DFT results

crystal, system, functional, remark, result
amorphous HfO2 with 6.7 OH per nm², "reaction [C6H5N]H* + ZnEt2 → [C6H5N]ZnEt* + C2H6 (ZnEt2 = diethylzinc) at a full inhibitor layer of aniline (bound by aniline + OH* → C6H6N* + H2O; 4.2 per nm²), 1.19 nm² cell", r2SCAN+rVV10, not checked against measurements; one patch of a glass that a learned potential made, "ΔE_TS (vs. separated reactants) 1.05 eV; barrier height measured from the adsorbed state 1.68 eV; reaction energy with the products still adsorbed, referenced to the separated reactants -0.47 eV; reaction energy from the separated reactants to the separated products -0.44 eV"
clean W(110) surface, "reaction MoF6 → MoF5* + F* at a full inhibitor layer of butanethiol (bound by BuSH → C4H9S* + ½ H2; 6.1 per nm²), less one molecule per cell,, 1.48 nm² cell", optB88-vdW//r2SCAN+rVV10, "not checked against measurements; an unconfirmed saddle; the inhibitors move aside, over an unknown barrier; the reference layer relaxed to a lower form", "ΔE_TS (vs. separated reactants) -2.91 eV; barrier height measured from the adsorbed state -0.05 eV; inhibitor-induced shift in transition-state energy (inhibited minus uninhibited surface, each at its best site) -0.21 eV"
bare (100) face of TiN, "reaction [C3H7O]* + MoO2Cl2 → Cl* + [C3H7O]MoO2Cl at a full inhibitor layer of isopropanol (bound by iPrOH → C3H7O* + ½ H2; 5.0 per nm²), less one molecule per cell,, 1.78 nm² cell", rev-vdW-DF2//r2SCAN+rVV10, not checked against measurements, ΔE_TS (vs. separated reactants) -0.75 eV; barrier height measured from the adsorbed state 0.47 eV; reaction energy from the separated reactants to the separated products -0.18 eV
a-SiO2 slab with 4.1 surface OH per nm², "reaction O-H* + AlH3(NMe3) → O-AlH2(NMe3)* + H2 (AlH3(NMe3) = trihydrido(trimethylamine)aluminium) at a full inhibitor layer of (dimethylamino)trimethylsilane (bound by SiMe3(NMe2) + H* → SiC3H9* + C2H7N; 2.8 per nm²), less one molecule per cell,, 1.45 nm² cell", rev-vdW-DF2//r2SCAN+rVV10, not checked against measurements; one patch of a glass that a learned potential made; the slab has a lower form, "ΔE_TS (vs. separated reactants) 0.26 eV; barrier height measured from the adsorbed state 0.86 eV; inhibitor-induced shift in transition-state energy (inhibited minus uninhibited surface, each at its best site) 0.96 eV; reaction energy with the products still adsorbed, referenced to the separated reactants -1.43 eV; reaction energy from the separated reactants to the separated products -1.65 eV"
bare Ru(0001), "reaction RuO4 → RuO4* (between the inhibitors) at a full inhibitor layer of 1-hexyne (bound by BuCCH → C6H9* + ½ H2; 6.3 per nm²), less one molecule per cell,, 1.57 nm² cell", r2SCAN+rVV10, not checked against measurements; the top may be a constrained point on the way into the layer, ΔE_TS (vs. separated reactants) -0.65 eV
clean Cu(111) surface, "reaction Cu(dmap)2 → Cu(dmap)* + dmap* (Cu(dmap)2 = bis(1-dimethylamino-2-propoxo)copper), 1.48 nm² cell", optB88-vdW//r2SCAN+rVV10, r2SCAN+rVV10 missed its lab check on barriers; a higher saddle may lie on the way, ΔE_TS (vs. separated reactants) -1.91 eV